DFT results

rev-vdW-DF2 run on MgAl₂Se₄ (space group #166) finished: density = 3.844 g/cm³, mean distance to the nearest neighbour = 2.412 Å, lattice constant a = 3.900 Å, lattice constant c = 38.78 Å, mean distance from the Se site to its first shell of neighbours = 2.448 Å
vdW-DF3-opt2 run on BaPtZn2Si (space group I4mm) finished: density of states within about 0.2 eV of the Fermi level = 0.428 states/eV per atom